{"formula": "AuNb(PO4)2", "sg": "C2/m, no. 12", "case": "conduction electrons", "xc": "r2SCAN+SOC", "Seebeck coefficient at 600 K and a carrier concentration of 1e+18 cm⁻³ [μV K⁻¹]": -687, "Seebeck coefficient at 600 K and a carrier concentration of 1e+19 cm⁻³ [μV K⁻¹]": -489, "Seebeck coefficient at 600 K and a carrier concentration of 1e+20 cm⁻³ [μV K⁻¹]": -297, "Seebeck coefficient at 600 K and a carrier concentration of 1e+21 cm⁻³ [μV K⁻¹]": -152}
{"formula": "Cu2Al2Te3Se", "sg": "C2", "case": "electrons", "xc": "HSE06+SOC", "Seebeck coefficient at 600 K and a carrier concentration of 1e+18 cm⁻³ [μV K⁻¹]": -398, "Seebeck coefficient at 600 K and a carrier concentration of 1e+19 cm⁻³ [μV K⁻¹]": -218, "Seebeck coefficient at 600 K and a carrier concentration of 1e+20 cm⁻³ [μV K⁻¹]": -134}
{"formula": "SrGa2Sb2O7", "sg": "R32, no. 155", "case": "conduction electrons", "xc": "HSE06+SOC", "Seebeck coefficient at 600 K and a carrier concentration of 1e+18 cm⁻³ [μV K⁻¹]": -669, "Seebeck coefficient at 600 K and a carrier concentration of 1e+19 cm⁻³ [μV K⁻¹]": -471, "Seebeck coefficient at 600 K and a carrier concentration of 1e+20 cm⁻³ [μV K⁻¹]": -272, "Seebeck coefficient at 600 K and a carrier concentration of 1e+21 cm⁻³ [μV K⁻¹]": -84}
{"formula": "Sr3Ga3TaSi2O14", "sg": "P321", "case": "electrons", "xc": "HSE06+SOC", "Seebeck coefficient at 600 K and a carrier concentration of 1e+18 cm⁻³ [μV K⁻¹]": -549, "Seebeck coefficient at 600 K and a carrier concentration of 1e+19 cm⁻³ [μV K⁻¹]": -353, "Seebeck coefficient at 600 K and a carrier concentration of 1e+20 cm⁻³ [μV K⁻¹]": -176, "Seebeck coefficient at 600 K and a carrier concentration of 1e+21 cm⁻³ [μV K⁻¹]": -63}
{"formula": "Sr2SiO4", "sg": "Fddd, no. 70", "case": "conduction electrons", "xc": "HSE06+SOC", "Seebeck coefficient at 600 K and a carrier concentration of 1e+18 cm⁻³ [μV K⁻¹]": -475, "Seebeck coefficient at 600 K and a carrier concentration of 1e+19 cm⁻³ [μV K⁻¹]": -280, "Seebeck coefficient at 600 K and a carrier concentration of 1e+20 cm⁻³ [μV K⁻¹]": -111}
{"formula": "TeSe2", "sg": "R-3m, no. 166", "case": "conduction electrons", "xc": "r2SCAN+SOC", "remark": "The undoped crystal's own electrons and holes change the coefficient by 10 μV/K or more up to 10¹⁸ per cm³ at 300 K, up to 10¹⁹ at 600 K and up to 10¹⁹ at 900 K, and the second set's often at heavier doping and lower temperature too. Those values hang on the gap, and on giving electrons and holes the same relaxation time. r2SCAN usually makes a gap too narrow. HSE06 gives these bands a gap of 0.21 eV", "Seebeck coefficient at 600 K and a carrier concentration of 1e+18 cm⁻³ [μV K⁻¹]": -49, "Seebeck coefficient at 600 K and a carrier concentration of 1e+19 cm⁻³ [μV K⁻¹]": -102, "Seebeck coefficient at 600 K and a carrier concentration of 1e+20 cm⁻³ [μV K⁻¹]": -75}
{"formula": "RbCu2VS4", "sg": "Ama2, no. 40", "case": "conduction electrons", "xc": "r2SCAN+SOC", "remark": "The undoped crystal's own electrons and holes change the coefficient by 10 μV/K or more up to 10¹⁹ per cm³ at 900 K, and the second set's often at heavier doping and lower temperature too. Those values hang on the gap, and on giving electrons and holes the same relaxation time. r2SCAN usually makes a gap too narrow. HSE06 gives these bands a gap of 2.13 eV; The electrons are so heavy that they may hop rather than move in bands, which the calculation assumes", "Seebeck coefficient at 600 K and a carrier concentration of 1e+18 cm⁻³ [μV K⁻¹]": -798, "Seebeck coefficient at 600 K and a carrier concentration of 1e+19 cm⁻³ [μV K⁻¹]": -600, "Seebeck coefficient at 600 K and a carrier concentration of 1e+20 cm⁻³ [μV K⁻¹]": -402, "Seebeck coefficient at 600 K and a carrier concentration of 1e+21 cm⁻³ [μV K⁻¹]": -207}
{"formula": "CaGeO3", "sg": "C2/c, no. 15", "case": "conduction electrons", "xc": "HSE06+SOC", "Seebeck coefficient at 600 K and a carrier concentration of 1e+18 cm⁻³ [μV K⁻¹]": -477, "Seebeck coefficient at 600 K and a carrier concentration of 1e+19 cm⁻³ [μV K⁻¹]": -282, "Seebeck coefficient at 600 K and a carrier concentration of 1e+20 cm⁻³ [μV K⁻¹]": -113}
{"formula": "Na2Mg(SO3)2·2H2O", "sg": "P-1, no. 2", "case": "valence-band holes", "xc": "r2SCAN+SOC", "remark": "The holes are so heavy that they may hop rather than move in bands, which the calculation assumes", "Seebeck coefficient at 600 K and a carrier concentration of 1e+18 cm⁻³ [μV K⁻¹]": 821, "Seebeck coefficient at 600 K and a carrier concentration of 1e+19 cm⁻³ [μV K⁻¹]": 623, "Seebeck coefficient at 600 K and a carrier concentration of 1e+20 cm⁻³ [μV K⁻¹]": 424, "Seebeck coefficient at 600 K and a carrier concentration of 1e+21 cm⁻³ [μV K⁻¹]": 222}
{"formula": "ordered Cd0.6Zn0.4Te0.2Se0.8", "sg": "Imm2, no. 44", "case": "valence-band holes", "xc": "r2SCAN+SOC", "remark": "The undoped crystal's own electrons and holes change the coefficient by 10 μV/K or more up to 10¹⁸ per cm³ at 900 K, and the second set's often at heavier doping and lower temperature too. Those values hang on the gap, and on giving electrons and holes the same relaxation time. r2SCAN usually makes a gap too narrow. HSE06 gives these bands a gap of 1.21 eV", "Seebeck coefficient at 600 K and a carrier concentration of 1e+18 cm⁻³ [μV K⁻¹]": 570, "Seebeck coefficient at 600 K and a carrier concentration of 1e+19 cm⁻³ [μV K⁻¹]": 373, "Seebeck coefficient at 600 K and a carrier concentration of 1e+20 cm⁻³ [μV K⁻¹]": 177, "Seebeck coefficient at 600 K and a carrier concentration of 1e+21 cm⁻³ [μV K⁻¹]": 32}
{"formula": "HgP2", "sg": "R3m, no. 160", "case": "valence-band holes", "xc": "r2SCAN+SOC", "remark": "The undoped crystal's own electrons and holes change the coefficient by 10 μV/K or more up to 10¹⁸ per cm³ at 600 K and up to 10¹⁹ at 900 K, and the second set's often at heavier doping and lower temperature too. Those values, of which some even have their sign reversed, hang on the gap, and on giving electrons and holes the same relaxation time. r2SCAN usually makes a gap too narrow. HSE06 gives these bands a gap of 0.66 eV", "Seebeck coefficient at 600 K and a carrier concentration of 1e+18 cm⁻³ [μV K⁻¹]": 448, "Seebeck coefficient at 600 K and a carrier concentration of 1e+19 cm⁻³ [μV K⁻¹]": 583, "Seebeck coefficient at 600 K and a carrier concentration of 1e+20 cm⁻³ [μV K⁻¹]": 389, "Seebeck coefficient at 600 K and a carrier concentration of 1e+21 cm⁻³ [μV K⁻¹]": 190}
{"formula": "Ge5SeS4", "sg": "C2/m", "case": "holes", "xc": "HSE06+SOC", "Seebeck coefficient at 600 K and a carrier concentration of 1e+18 cm⁻³ [μV K⁻¹]": 132, "Seebeck coefficient at 600 K and a carrier concentration of 1e+19 cm⁻³ [μV K⁻¹]": 162, "Seebeck coefficient at 600 K and a carrier concentration of 1e+20 cm⁻³ [μV K⁻¹]": 72}
{"formula": "NbOF3", "sg": "Cmcm", "case": "holes", "xc": "r2SCAN+SOC", "Seebeck coefficient at 600 K and a carrier concentration of 1e+18 cm⁻³ [μV K⁻¹]": 732, "Seebeck coefficient at 600 K and a carrier concentration of 1e+19 cm⁻³ [μV K⁻¹]": 533, "Seebeck coefficient at 600 K and a carrier concentration of 1e+20 cm⁻³ [μV K⁻¹]": 336, "Seebeck coefficient at 600 K and a carrier concentration of 1e+21 cm⁻³ [μV K⁻¹]": 146}
{"formula": "SrMg2As2", "sg": "P-3m1, no. 164", "case": "conduction electrons", "xc": "r2SCAN+SOC", "Seebeck coefficient at 600 K and a carrier concentration of 1e+18 cm⁻³ [μV K⁻¹]": -622, "Seebeck coefficient at 600 K and a carrier concentration of 1e+19 cm⁻³ [μV K⁻¹]": -424, "Seebeck coefficient at 600 K and a carrier concentration of 1e+20 cm⁻³ [μV K⁻¹]": -231, "Seebeck coefficient at 600 K and a carrier concentration of 1e+21 cm⁻³ [μV K⁻¹]": -72}
{"formula": "InGeTe3", "sg": "P-31m, no. 162", "case": "conduction electrons", "xc": "r2SCAN+SOC", "remark": "The undoped crystal's own electrons and holes change the coefficient by 10 μV/K or more up to 10¹⁸ per cm³ at 600 K and up to 10¹⁹ at 900 K, and the second set's often at heavier doping and lower temperature too. Those values hang on the gap, and on giving electrons and holes the same relaxation time. r2SCAN usually makes a gap too narrow. HSE06 gives these bands a gap of 0.78 eV", "Seebeck coefficient at 600 K and a carrier concentration of 1e+18 cm⁻³ [μV K⁻¹]": -516, "Seebeck coefficient at 600 K and a carrier concentration of 1e+19 cm⁻³ [μV K⁻¹]": -381, "Seebeck coefficient at 600 K and a carrier concentration of 1e+20 cm⁻³ [μV K⁻¹]": -199, "Seebeck coefficient at 600 K and a carrier concentration of 1e+21 cm⁻³ [μV K⁻¹]": -59}
{"formula": "NaSrAs", "sg": "P-62m, no. 189", "case": "conduction electrons", "xc": "HSE06+SOC", "Seebeck coefficient at 600 K and a carrier concentration of 1e+18 cm⁻³ [μV K⁻¹]": -338, "Seebeck coefficient at 600 K and a carrier concentration of 1e+19 cm⁻³ [μV K⁻¹]": -159, "Seebeck coefficient at 600 K and a carrier concentration of 1e+20 cm⁻³ [μV K⁻¹]": -66}
{"formula": "Li2BaMg(PO4)2", "sg": "P-3, no. 147", "case": "conduction electrons", "xc": "HSE06+SOC", "Seebeck coefficient at 600 K and a carrier concentration of 1e+18 cm⁻³ [μV K⁻¹]": -521, "Seebeck coefficient at 600 K and a carrier concentration of 1e+19 cm⁻³ [μV K⁻¹]": -328, "Seebeck coefficient at 600 K and a carrier concentration of 1e+20 cm⁻³ [μV K⁻¹]": -177, "Seebeck coefficient at 600 K and a carrier concentration of 1e+21 cm⁻³ [μV K⁻¹]": -106}
{"formula": "ordered Mg0.5Zn0.5Se", "sg": "Pmn2_1, no. 31", "case": "valence-band holes", "xc": "HSE06+SOC", "Seebeck coefficient at 600 K and a carrier concentration of 1e+18 cm⁻³ [μV K⁻¹]": 640, "Seebeck coefficient at 600 K and a carrier concentration of 1e+19 cm⁻³ [μV K⁻¹]": 442, "Seebeck coefficient at 600 K and a carrier concentration of 1e+20 cm⁻³ [μV K⁻¹]": 251, "Seebeck coefficient at 600 K and a carrier concentration of 1e+21 cm⁻³ [μV K⁻¹]": 95}
{"formula": "stannite-type CuZn2InS4", "case": "valence-band holes", "xc": "r2SCAN+SOC", "remark": "The undoped crystal's own electrons and holes change the coefficient by 10 μV/K or more up to 10¹⁸ per cm³ at 900 K, and the second set's often at heavier doping and lower temperature too. Those values hang on the gap, and on giving electrons and holes the same relaxation time. r2SCAN usually makes a gap too narrow. HSE06 gives these bands a gap of 2.04 eV", "Seebeck coefficient at 600 K and a carrier concentration of 1e+18 cm⁻³ [μV K⁻¹]": 731, "Seebeck coefficient at 600 K and a carrier concentration of 1e+19 cm⁻³ [μV K⁻¹]": 533, "Seebeck coefficient at 600 K and a carrier concentration of 1e+20 cm⁻³ [μV K⁻¹]": 338, "Seebeck coefficient at 600 K and a carrier concentration of 1e+21 cm⁻³ [μV K⁻¹]": 163}
{"formula": "orthorhombic Pb2Sb2O7", "sg": "Ima2, no. 46", "case": "valence-band holes", "xc": "r2SCAN+SOC", "Seebeck coefficient at 600 K and a carrier concentration of 1e+18 cm⁻³ [μV K⁻¹]": 778, "Seebeck coefficient at 600 K and a carrier concentration of 1e+19 cm⁻³ [μV K⁻¹]": 580, "Seebeck coefficient at 600 K and a carrier concentration of 1e+20 cm⁻³ [μV K⁻¹]": 382, "Seebeck coefficient at 600 K and a carrier concentration of 1e+21 cm⁻³ [μV K⁻¹]": 186}
{"formula": "AgTiVO5", "sg": "C2/c, no. 15", "case": "valence-band holes", "xc": "r2SCAN+SOC", "remark": "The undoped crystal's own electrons and holes change the coefficient by 10 μV/K or more up to 10¹⁸ per cm³ at 900 K, and the second set's often at heavier doping and lower temperature too. Those values hang on the gap, and on giving electrons and holes the same relaxation time. r2SCAN usually makes a gap too narrow. HSE06 gives these bands a gap of 2.74 eV; The holes are so heavy that they may hop rather than move in bands, which the calculation assumes", "Seebeck coefficient at 600 K and a carrier concentration of 1e+18 cm⁻³ [μV K⁻¹]": 804, "Seebeck coefficient at 600 K and a carrier concentration of 1e+19 cm⁻³ [μV K⁻¹]": 606, "Seebeck coefficient at 600 K and a carrier concentration of 1e+20 cm⁻³ [μV K⁻¹]": 407, "Seebeck coefficient at 600 K and a carrier concentration of 1e+21 cm⁻³ [μV K⁻¹]": 204}
{"formula": "Ba2MgB2S6", "sg": "C2/m, no. 12", "case": "valence-band holes", "xc": "r2SCAN+SOC", "Seebeck coefficient at 600 K and a carrier concentration of 1e+18 cm⁻³ [μV K⁻¹]": 659, "Seebeck coefficient at 600 K and a carrier concentration of 1e+19 cm⁻³ [μV K⁻¹]": 461, "Seebeck coefficient at 600 K and a carrier concentration of 1e+20 cm⁻³ [μV K⁻¹]": 265, "Seebeck coefficient at 600 K and a carrier concentration of 1e+21 cm⁻³ [μV K⁻¹]": 87}
{"formula": "Li3NbO4", "sg": "Pmn2_1, no. 31", "case": "conduction electrons", "xc": "r2SCAN+SOC", "remark": "The electrons are so heavy that they may hop rather than move in bands, which the calculation assumes", "Seebeck coefficient at 600 K and a carrier concentration of 1e+18 cm⁻³ [μV K⁻¹]": -822, "Seebeck coefficient at 600 K and a carrier concentration of 1e+19 cm⁻³ [μV K⁻¹]": -624, "Seebeck coefficient at 600 K and a carrier concentration of 1e+20 cm⁻³ [μV K⁻¹]": -426, "Seebeck coefficient at 600 K and a carrier concentration of 1e+21 cm⁻³ [μV K⁻¹]": -230}
{"formula": "beta-HfNI", "case": "conduction electrons", "xc": "HSE06+SOC", "Seebeck coefficient at 600 K and a carrier concentration of 1e+18 cm⁻³ [μV K⁻¹]": -648, "Seebeck coefficient at 600 K and a carrier concentration of 1e+19 cm⁻³ [μV K⁻¹]": -450, "Seebeck coefficient at 600 K and a carrier concentration of 1e+20 cm⁻³ [μV K⁻¹]": -252, "Seebeck coefficient at 600 K and a carrier concentration of 1e+21 cm⁻³ [μV K⁻¹]": -68}
{"formula": "BaYAgSe3", "sg": "Cmcm, no. 63", "case": "conduction electrons", "xc": "HSE06+SOC", "Seebeck coefficient at 600 K and a carrier concentration of 1e+18 cm⁻³ [μV K⁻¹]": -537, "Seebeck coefficient at 600 K and a carrier concentration of 1e+19 cm⁻³ [μV K⁻¹]": -340, "Seebeck coefficient at 600 K and a carrier concentration of 1e+20 cm⁻³ [μV K⁻¹]": -159, "Seebeck coefficient at 600 K and a carrier concentration of 1e+21 cm⁻³ [μV K⁻¹]": -47}
{"formula": "YCuHfS4", "sg": "Imma, no. 74", "case": "conduction electrons", "xc": "HSE06+SOC", "Seebeck coefficient at 600 K and a carrier concentration of 1e+18 cm⁻³ [μV K⁻¹]": -442, "Seebeck coefficient at 600 K and a carrier concentration of 1e+19 cm⁻³ [μV K⁻¹]": -250, "Seebeck coefficient at 600 K and a carrier concentration of 1e+20 cm⁻³ [μV K⁻¹]": -98}
{"formula": "Bi4Ti3O12", "sg": "Cc", "case": "holes", "xc": "r2SCAN+SOC", "remark": "The holes are so heavy that they may hop rather than move in bands, which the calculation assumes", "Seebeck coefficient at 600 K and a carrier concentration of 1e+18 cm⁻³ [μV K⁻¹]": 768, "Seebeck coefficient at 600 K and a carrier concentration of 1e+19 cm⁻³ [μV K⁻¹]": 570, "Seebeck coefficient at 600 K and a carrier concentration of 1e+20 cm⁻³ [μV K⁻¹]": 372, "Seebeck coefficient at 600 K and a carrier concentration of 1e+21 cm⁻³ [μV K⁻¹]": 177}
{"formula": "SiTeS", "sg": "P21/c", "case": "holes", "xc": "r2SCAN+SOC", "Seebeck coefficient at 600 K and a carrier concentration of 1e+18 cm⁻³ [μV K⁻¹]": 766, "Seebeck coefficient at 600 K and a carrier concentration of 1e+19 cm⁻³ [μV K⁻¹]": 567, "Seebeck coefficient at 600 K and a carrier concentration of 1e+20 cm⁻³ [μV K⁻¹]": 370, "Seebeck coefficient at 600 K and a carrier concentration of 1e+21 cm⁻³ [μV K⁻¹]": 177}
{"formula": "Sb2SeS2", "sg": "Pnma, no. 62", "case": "conduction electrons", "xc": "HSE06+SOC", "Seebeck coefficient at 600 K and a carrier concentration of 1e+18 cm⁻³ [μV K⁻¹]": -636, "Seebeck coefficient at 600 K and a carrier concentration of 1e+19 cm⁻³ [μV K⁻¹]": -442, "Seebeck coefficient at 600 K and a carrier concentration of 1e+20 cm⁻³ [μV K⁻¹]": -256, "Seebeck coefficient at 600 K and a carrier concentration of 1e+21 cm⁻³ [μV K⁻¹]": -75}
{"formula": "Zn3Mo2O9", "sg": "P2_1/m, no. 11", "case": "conduction electrons", "xc": "r2SCAN+SOC", "remark": "The electrons are so heavy that they may hop rather than move in bands, which the calculation assumes", "Seebeck coefficient at 600 K and a carrier concentration of 1e+18 cm⁻³ [μV K⁻¹]": -754, "Seebeck coefficient at 600 K and a carrier concentration of 1e+19 cm⁻³ [μV K⁻¹]": -555, "Seebeck coefficient at 600 K and a carrier concentration of 1e+20 cm⁻³ [μV K⁻¹]": -358, "Seebeck coefficient at 600 K and a carrier concentration of 1e+21 cm⁻³ [μV K⁻¹]": -165}
{"formula": "Na(C2H5O2N)(NO3)", "sg": "Cc, no. 9", "case": "valence-band holes", "xc": "HSE06+SOC", "Seebeck coefficient at 600 K and a carrier concentration of 1e+18 cm⁻³ [μV K⁻¹]": 734, "Seebeck coefficient at 600 K and a carrier concentration of 1e+19 cm⁻³ [μV K⁻¹]": 535, "Seebeck coefficient at 600 K and a carrier concentration of 1e+20 cm⁻³ [μV K⁻¹]": 336, "Seebeck coefficient at 600 K and a carrier concentration of 1e+21 cm⁻³ [μV K⁻¹]": 136}
{"formula": "LaYCrN4", "sg": "P21/m", "case": "electrons", "xc": "HSE06+SOC", "Seebeck coefficient at 600 K and a carrier concentration of 1e+18 cm⁻³ [μV K⁻¹]": -680, "Seebeck coefficient at 600 K and a carrier concentration of 1e+19 cm⁻³ [μV K⁻¹]": -481, "Seebeck coefficient at 600 K and a carrier concentration of 1e+20 cm⁻³ [μV K⁻¹]": -283, "Seebeck coefficient at 600 K and a carrier concentration of 1e+21 cm⁻³ [μV K⁻¹]": -93}